With DFT (r2SCAN), we obtain for the (101̄0) LuO₁₉Ta₇ surface (P6̄c2) a surface energy of 1.21 J/m2.

Calculations on the (303̄1) DyInMg surface (P6̄2m) with DFT (r2SCAN) yield a surface energy of 1.21 J/m2.

With DFT (r2SCAN), we obtain for the (107) surface of Fe8Pt (I4/mmm) a surface energy of 2.37 J/m2.

With DFT (r2SCAN), we obtain for the (210) MgCu2-type W₂Zr surface a surface energy of 3.28 J/m2.

With DFT (r2SCAN), we obtain for the (10-12) surface of Ti2Mn4Al3 (P-3m1) a surface energy of 1.90 J/m2.

Calculations on the (100) surface of BaPt2As2 (P4/nmm) with DFT (r2SCAN) yield a surface energy of 0.58 J/m2.

With DFT (r2SCAN), we obtain for the (111) Al₁₆Pd₇Ti₆ surface (Fm3̄m) a surface energy of 1.58 J/m2.

With r2SCAN+rVV10, we obtain for the (010) C₁₈H₅BO₂NSClF₁₀ surface (P1̄) a surface energy of 0.10 J/m2.

Calculations on the (111̄) surface of uzonite (As₄S₅) with r2SCAN+rVV10 yield a surface energy of 0.18 J/m2.

Calculations on the (100) ordered SnTe₀.₂₅S₀.₇₅ surface (Pm) with r2SCAN+rVV10 yield a surface energy of 0.32 J/m2.

With DFT (r2SCAN), we obtain for the (100) Nd₂Si₄Th surface (Immm) a surface energy of 0.95 J/m2.

Calculations on the (101) AlSb₂Ti₅ surface (I4/mcm) with DFT (r2SCAN) yield a surface energy of 1.68 J/m2.

Calculations on the (111) surface of LiZnP (F-43m) with r2SCAN+rVV10 (remark: may be polar) yield a surface energy of 0.86 J/m2.

With DFT (r2SCAN), we obtain for the (121) MnS₂Sc₂Se₂ surface (Imma) a surface energy of 0.70 J/m2.

With DFT (r2SCAN), we obtain for the (332) surface of Hf2Co (I4/mcm) a surface energy of 2.17 J/m2.

With DFT (r2SCAN), we obtain for the (102̄) Hf₄NbScSi₄ surface (Pm) a surface energy of 2.27 J/m2.